## uncovered monoclinic HfO2 (-111), etch step *HfF + HF(g) → *HfF-F + H (on 1 O), where F is shared with Hf (HF splitting its H-F bond; once the site has reacted with 1 HF), 1.31 nm² cell
RPBE//r2SCAN+rVV10 results
remark: not checked against measurements
reactant adsorption energy before reaction (negative means binding): -0.65 eV
reaction energy relative to the separated reactants: -0.73 eV